First-principles data

GGA-PBEsol predicts that rock-salt LaTe has an elastic constant C44 of 7.93 GPa and a Poisson's ratio (Hill average) of 0.333.